polar orthorhombic Hf0.5Zr0.5O2 (space group 29) with a cation-site Ti fraction of 12.5%, stress-free, one quasi-random Hf14Zr14Ti4O64 cell, uniform polarization reversal with oxygen crossing the cation planes, through Pbcm by DFT-PBEsol (remark: not checked against measurements) -> switching barrier 119.4 meV per formula unit, energy of the reversed state relative to the start, with the dopants left in place 0.5 meV per formula unit, spontaneous polarization (half the charge switched along c) 69.0 μC/cm²
lutetium-doped wurtzite Al0.75Sc0.25N (2.08% of cation sites), stress-free, one quasi-random Al35Sc12LuN48 cell, lowest unconstrained path found for polarization reversal in 48 formula units by DFT-PBEsol (remark: not checked against measurements) -> switching barrier 71.5 meV per formula unit
ZrO2:Ba (Pca2₁, 3.12% cation-site substitution, 1.56% of O sites vacant for charge balance), (001) film at +1% biaxial strain, one quasi-random Zr31BaO63 cell, uniform polarization reversal with oxygen crossing the cation planes, through Pbcm by DFT (LDA) (remark: not checked against measurements) -> switching barrier 127.9 meV per formula unit, energy of the reversed state relative to the start, with the dopants left in place -0.1 meV per formula unit, spontaneous polarization (half the charge switched along c) 63.9 μC/cm²
erbium-doped wurtzite GaN (4.17% of cation sites), stress-free, one quasi-random Ga46Er2N48 cell, lowest unconstrained path found for polarization reversal in 48 formula units by DFT-r2SCAN (remark: not checked against measurements) -> switching barrier 106.5 meV per formula unit
ZrO2:Gd (Pca2₁, 6.25% cation-site substitution, 1.56% of O sites vacant for charge balance), (001) film at +2% biaxial strain, one quasi-random Zr30Gd2O63 cell, uniform polarization reversal through the tetragonal structure by HSE06 on r2SCAN+rVV10 geometries (remark: not checked against measurements; the tetragonal structure is no minimum here, so the path may pass by others) -> switching barrier 24.1 meV per formula unit
polar o-ZrO2 co-doped on the cation sublattice with La (3.12%) and Ta (3.12%), stress-free, one quasi-random Zr30LaTaO64 cell, lowest unconstrained path found for polarization reversal in 32 formula units by DFT-r2SCAN (remark: not checked against measurements) -> switching barrier 30.7 meV per formula unit
wurtzite AlN with Zn on 4.17% of the cation sites and Si on 4.17% of the cation sites, stress-free, one quasi-random Al44Zn2Si2N48 cell, uniform polarization reversal through the layered hexagonal structure by DFT-r2SCAN (remark: not checked against measurements) -> switching barrier 261.7 meV per formula unit, energy of the reversed state relative to the start, with the dopants left in place 0.8 meV per formula unit, spontaneous polarization (half the charge switched along c) 135.6 μC/cm²
Hf0.5Zr0.5O2:Ca (Pca2₁, 3.12% cation-site substitution, 1.56% of O sites vacant for charge balance), (111) film at +1% biaxial strain, one quasi-random Zr16Hf15CaO63 cell, uniform polarization reversal through the tetragonal structure by DFT (LDA) (remark: not checked against measurements) -> switching barrier 35.0 meV per formula unit, energy of the reversed state relative to the start, with the dopants left in place 12.5 meV per formula unit, spontaneous polarization (half the charge switched along c) 49.3 μC/cm²
gadolinium-doped wurtzite GaN (41.7% of cation sites), stress-free, one quasi-random Ga28Gd20N48 cell, uniform polarization reversal through the layered hexagonal structure by DFT (LDA) (remark: not checked against measurements) -> switching barrier 194.7 meV per formula unit, energy of the reversed state relative to the start, with the dopants left in place -9.9 meV per formula unit
wurtzite Zn0.67Mg0.33O with uncompensated vacancies on 6.25% of the O sites, stress-free, one quasi-random Zn32Mg16O45 cell, uniform polarization reversal through the layered hexagonal structure by HSE06 on r2SCAN+rVV10 geometries (remark: not checked against measurements) -> switching barrier 78.5 meV per formula unit
polar orthorhombic (Pca21) ZrO2 with Gd on 6.25% of the cation sites, Ce on 3.12% of the cation sites and compensating vacancies on 1.56% of the O sites, stress-free, one quasi-random Zr29Gd2CeO63 cell, lowest unconstrained path found for polarization reversal in 32 formula units by DFT (LDA) (remark: not checked against measurements) -> switching barrier 25.7 meV per formula unit
HfO2 (polar orthorhombic, Pca2_1) co-doped with Gd on 6.25% and Si on 3.12% of cation sites, with charge-compensating vacancies on 1.56% of the O sublattice, stress-free, one quasi-random Hf29Gd2SiO63 cell, uniform polarization reversal through the tetragonal structure by DFT-r2SCAN (remark: not checked against measurements) -> switching barrier 53.8 meV per formula unit, energy of the reversed state relative to the start, with the dopants left in place 37.4 meV per formula unit, spontaneous polarization (half the charge switched along c) 43.7 μC/cm²
polar orthorhombic (Pca21) ZrO2 with La on 6.25% of the cation sites and compensating vacancies on 1.56% of the O sites, stress-free, one quasi-random Zr30La2O63 cell, uniform polarization reversal with oxygen crossing the cation planes, through Pbcm by HSE06 on r2SCAN+rVV10 geometries (remark: not checked against measurements) -> switching barrier 152.6 meV per formula unit
wurtzite AlN co-doped with Mg (16.7% of cation sites) and Ta (8.33% of cation sites), (0001) film at 0% biaxial strain, one quasi-random Al36Mg8Ta4N48 cell, lowest unconstrained path found for polarization reversal in 48 formula units by HSE06 on r2SCAN+rVV10 geometries (remark: not checked against measurements) -> switching barrier 79.3 meV per formula unit
Hf0.5Zr0.5O2 (polar orthorhombic, Pca2_1) co-doped with La on 6.25% and Ti on 3.12% of cation sites, with charge-compensating vacancies on 1.56% of the O sublattice, stress-free, one quasi-random Zr15Hf14La2TiO63 cell, lowest unconstrained path found for polarization reversal in 32 formula units by DFT-PBEsol (remark: not checked against measurements) -> switching barrier 19.4 meV per formula unit
polar orthorhombic ZrO2 (space group 29) with a cation-site Ti fraction of 6.25%, (001) film at 0% biaxial strain, one quasi-random Zr30Ti2O64 cell, lowest unconstrained path found for polarization reversal in 32 formula units by DFT-r2SCAN (remark: not checked against measurements) -> switching barrier 25.4 meV per formula unit
ZrO2:In (Pca2₁, 6.25% cation-site substitution, 1.56% of O sites vacant for charge balance), stress-free, one quasi-random Zr30In2O63 cell, uniform polarization reversal through the tetragonal structure by HSE06 on r2SCAN+rVV10 geometries (remark: not checked against measurements) -> switching barrier 30.3 meV per formula unit
magnesium-doped wurtzite ZnO (16.7% of cation sites), (0001) film at +3% biaxial strain, one quasi-random Zn40Mg8O48 cell, lowest unconstrained path found for polarization reversal in 48 formula units by DFT (LDA) (remark: not checked against measurements) -> switching barrier 49.3 meV per formula unit
wurtzite AlN doped with Si (18.8% of cation sites), charge-compensated by cation vacancies (6.25% of cation sites), stress-free, one quasi-random Al36Si9N48 cell, lowest unconstrained path found for polarization reversal in 48 formula units by r2SCAN+rVV10 (remark: not checked against measurements) -> switching barrier 77.2 meV per formula unit
polar o-HfO2 co-doped on the cation sublattice with In (12.5%) and Ta (12.5%), stress-free, one quasi-random Hf24In4Ta4O64 cell, uniform polarization reversal with oxygen crossing the cation planes, through Pbcm by DFT-r2SCAN (remark: not checked against measurements) -> switching barrier 167.2 meV per formula unit, energy of the reversed state relative to the start, with the dopants left in place 2.2 meV per formula unit, spontaneous polarization (half the charge switched along c) 70.6 μC/cm²
polar orthorhombic (Pca21) HfO2, (001) film at -2% biaxial strain, uniform polarization reversal through the tetragonal structure by DFT-r2SCAN (remark: not checked against measurements) -> switching barrier 90.0 meV per formula unit, spontaneous polarization (half the charge switched along c) 58.7 μC/cm²
polar orthorhombic (Pca21) Hf0.5Zr0.5O2 with Ti on 6.25% of the cation sites, (001) film at 0% biaxial strain, one quasi-random Hf15Zr15Ti2O64 cell, uniform polarization reversal with oxygen crossing the cation planes, through Pbcm by HSE06 on r2SCAN+rVV10 geometries (remark: not checked against measurements) -> switching barrier 169.0 meV per formula unit
wz-Al0.75Sc0.25N with O impurities on 12.5% of anion lattice sites, compensated by vacancies on 4.17% of cation lattice sites, stress-free, one quasi-random Al34Sc12N42O6 cell, lowest unconstrained path found for polarization reversal in 48 formula units by DFT-r2SCAN (remark: not checked against measurements) -> switching barrier 68.3 meV per formula unit
wurtzite Al0.75Sc0.25N with Y on 16.7% of the cation sites, (0001) film at +3% biaxial strain, one quasi-random Al28Sc12Y8N48 cell, uniform polarization reversal through the layered hexagonal structure by HSE06 on r2SCAN+rVV10 geometries (remark: not checked against measurements) -> switching barrier 97.3 meV per formula unit
polar o-ZrO2 co-doped on the cation sublattice with La (3.12%) and Nb (3.12%), stress-free, one quasi-random Zr30LaNbO64 cell, uniform polarization reversal with oxygen crossing the cation planes, through Pbcm by r2SCAN+rVV10 (remark: not checked against measurements) -> switching barrier 124.8 meV per formula unit, energy of the reversed state relative to the start, with the dopants left in place 0.4 meV per formula unit, spontaneous polarization (half the charge switched along c) 66.8 μC/cm²
polar orthorhombic Hf0.5Zr0.5O2 (space group 29) with a cation-site Ge fraction of 6.25%, (001) film at -2% biaxial strain, one quasi-random Hf15Zr15Ge2O64 cell, uniform polarization reversal with the polar and spacer layers swapping roles by r2SCAN+rVV10 (remark: not checked against measurements) -> switching barrier 41.1 meV per formula unit, energy of the reversed state relative to the start, with the dopants left in place 0.6 meV per formula unit, spontaneous polarization (half the charge switched along c) 52.1 μC/cm²
polar orthorhombic (Pca21) ZrO2 with Sc on 6.25% of the cation sites and Ta on 6.25% of the cation sites, stress-free, one quasi-random Zr28Sc2Ta2O64 cell, uniform polarization reversal through the tetragonal structure by r2SCAN+rVV10 (remark: not checked against measurements) -> switching barrier 45.7 meV per formula unit, energy of the reversed state relative to the start, with the dopants left in place -0.9 meV per formula unit, spontaneous polarization (half the charge switched along c) 53.9 μC/cm²
polar orthorhombic (Pca21) ZrO2 with Sc on 6.25% of the cation sites and F on 3.12% of the anion sites, stress-free, one quasi-random Zr30Sc2O62F2 cell, lowest unconstrained path found for polarization reversal in 32 formula units by r2SCAN+rVV10 (remark: not checked against measurements) -> switching barrier 44.5 meV per formula unit
polar orthorhombic (Pca21) Hf0.5Zr0.5O2 with Sc on 6.25% of the cation sites and compensating vacancies on 1.56% of the O sites, (111) film at +3% biaxial strain, one quasi-random Hf15Zr15Sc2O63 cell, uniform polarization reversal with oxygen crossing the cation planes, through Pbcm by DFT-r2SCAN (remark: not checked against measurements) -> switching barrier 179.1 meV per formula unit, energy of the reversed state relative to the start, with the dopants left in place -6.3 meV per formula unit, spontaneous polarization (half the charge switched along c) 76.7 μC/cm²
noncentrosymmetric orthorhombic Pca2₁ polymorph of Hf0.5Zr0.5O2, (001) film at -3% biaxial strain, one quasi-random Hf16Zr16O64 cell, lowest unconstrained path found for polarization reversal in 32 formula units by DFT-PBEsol (remark: not checked against measurements; the path passes a structure below both polar states) -> switching barrier 24.4 meV per formula unit
HfO2 (polar orthorhombic, Pca2_1) co-doped with Gd on 12.5% and Ti on 6.25% of cation sites, with charge-compensating vacancies on 3.12% of the O sublattice, stress-free, one quasi-random Hf26Gd4Ti2O62 cell, uniform polarization reversal with oxygen crossing the cation planes, through Pbcm by DFT (LDA) (remark: not checked against measurements; the polar phase is strongly distorted) -> switching barrier 156.5 meV per formula unit, energy of the reversed state relative to the start, with the dopants left in place 42.9 meV per formula unit, spontaneous polarization (half the charge switched along c) 70.5 μC/cm²
wurtzite GaN co-doped with Mg (25% of cation sites) and Nb (12.5% of cation sites), stress-free, one quasi-random Ga30Mg12Nb6N48 cell, lowest unconstrained path found for polarization reversal in 48 formula units by DFT (LDA) (remark: not checked against measurements) -> switching barrier 78.2 meV per formula unit